DFT results

r2SCAN+rVV10 gives a single Mn adatom on 3% biaxially tensile-strained Au(111) a minimum adatom–Au distance in the ground-state adsorption geometry of 2.55 Å, a Δz from the clean surface's topmost atom, at the most stable binding site of 1.62 Å, a net atomic charge from Bader analysis at the most stable site of 0.88 e, an absolute Hirshfeld spin moment of the adatom at its most stable site of 4.72 μB and an E(hcp) − E(fcc) of -0.007 eV.